| Crystal | Symmetry | Functional | Result |
|---|---|---|---|
| Ti<sub>5</sub>VAu<sub>2</sub> | P-4m2 | PET-OMat-S (machine-learned potential) | bulk modulus 141 GPa |
| LuAt3 | Cmcm | PET-MAD-S 1.6+D3(BJ) (machine-learned potential) | volume 40.1 Å³ per atom |